Computed values

compound	space group	system	functional	remark	result
(010) Bi5Sb7 surface	Cm	6.6 Å thin film	DFT (PBEsol)	-	VBM depth below vacuum 4.46 eV
Ag4TeO5	I4/m	-	SevenNet-0 (machine-learned potential)	-	compression modulus 62 GPa
Sn2MgO3	Pmn2_1	-	DFT (PBEsol)	-	enthalpy of formation -1.61 eV/atom
PtTa2Te2Se4	C2/m	-	optB88-vdW	doubtful: it includes the strain energy of another functional's geometry	enthalpy of formation -0.57 eV/atom
Sr2MgAg3Bi4	C222	Na dopant on a Sr site, 1 out of 6	HISS	-	DOS near E_F (about ±0.4 eV) 0.118 states/eV per atom
Ta2TiSi3C6	P3m1	neutral Ti-on-Ta antisite defect (site 1 of 2), 36-atom cell, chemical potentials of the pure elements	DFT (PBEsol)	-	formation energy -0.56 eV
In2PAs	Pmc21	-	evGW0@r²SCAN	-	theoretical energy gap 0.87 eV
TiNbMoCu	F-43m	-	MACE-MPA-0 (machine-learned potential)	-	average volume per atom 15.5 Å^3/atom